DFT results

formula  system  theory  remark  stable charge state across the In0.5Ga0.5As band gap [e]
As dangling bond (backed by one As, one Ga and one In) with added H near the interface of Al2O3 on As-terminated In0.5Ga0.5As(001)  0.9 Å into the In0.5Ga0.5As from interface 1, the upper As-terminated (001) face of In0.5Ga0.5As against Al2O3  DFT (r2SCAN)  one site in one model; shallow levels aren't counted; a lower structure may be missing  0.00